Simulation summary

## FZr36 (space group No. 164), non-spin-polarized
r2SCAN meta-GGA results
density: 6.44 g/cm³
cohesive energy: 5.66 eV/atom
states at Fermi level: 0.771 per eV per atom